We ran r²SCAN on bismuth on the indium site (Bi<sub>In</sub>) in In1 P1 (lowest-energy configuration for each charge state) and found that its isotropic principal value of the elastic dipole (positive if it expands the crystal) (charge +2, Fermi level at the valence band top) is 5.5 eV.